First-principles data

Y3InN (space group Pm-3m); PET-OMat-S (machine-learned potential); formation energy per atom: -1.07 eV/atom
Hg2Zn3Se4Te (space group R3m), +1% biaxial strain in the (0001) plane; SevenNet-l3i5+D3(BJ) (machine-learned potential) (remark: without LO-TO splitting); top zone-centre optical mode: 212 cm^-1